Computed values

With DFT-HSE06, we obtain for Cu on As's site in monoclinic As2Se3 in P21/c (on the 4e site with 3 Se neighbours at a mean 2.43 Å) a nearest-neighbour Cu–Se distance, charge state +2 of 2.40 angstrom, a Δr(Cu) from the lattice site, q = +2 of 1.95 angstrom, a nearest-neighbour Cu–Se distance, charge state -1 of 2.32 angstrom, a Δr(Cu) from the lattice site, q = -1 of 0.92 angstrom, a nearest-neighbour Cu–Se distance, charge state -2 of 2.34 angstrom and a Δr(Cu) from the lattice site, q = -2 of 0.94 angstrom.